First-principles data

Cr4CP3 [C2] by mBEEF (remark: doubtful: it includes the strain energy of another functional's geometry) => energy of mixing from CrP and CrC in the Cmcm structure 100.3 meV/atom